First-principles data

[PET-OMAD-S (machine-learned potential)] AgMgSr2 (P4mm, #99): volume = 32.3 Å³ per atom